First-principles data

InSbSe3 (Pnma)
functional: HSE06+D3
magnetic moment: 0.00 Bohr magnetons per atom

Mn7(PO4)6 (No. 2)
functional: r2SCAN+U
atomic volume: 11.6 Å^3/atom

Nb5Se8 (C2/m)
functional: r2SCAN+rVV10
shear modulus: 39 GPa
elastic modulus: 96 GPa

AgAlS2 (No. 156)
functional: r2SCAN+rVV10
crystallographic density Dx: 4.56 g/cc
formation energy ΔEcp relative to the most competing phases: 53 meV per atom
cohesion energy: 4.11 eV per atom
observed: AgAlS2 (chalcopyrite, I-42d): density = 3.94 g/cm³

Y2Ru2O7 (No. 227)
functional: r2SCAN
atomic volume: 11.9 Å^3/atom

FeIr3 (Pm-3m)
functional: PBEsol
largest phonon-limited transport spin polarisation along any direction: 0.00 %
unsigned mean current spin polarisation with phonon scattering alone: 0.00 %
intrinsic (phonon-limited) resistivity along the easy transport direction at room temperature: 18.20 μΩ·cm

ordered BeSnSb0.5P1.5 (No. 5)
functional: r2SCANh
magnetic moment: 0.00 Bohr magnetons per atom

Cd2Sb2AsI (No. 15)
functional: r2SCAN+rVV10
atomic volume: 30.6 Å^3/atom